Calculated properties

compound & space group & case & functional & cell volume per atom [Å³ per atom] \\
\hline
Ti2PbBaO6 & Amm2, #38 & - & SevenNet-l3i5+D3(BJ) (machine-learned potential) & 12.9 \\
TiWS4 & Imma, #74 & at p = 15 GPa & PBEsol & 15.1 \\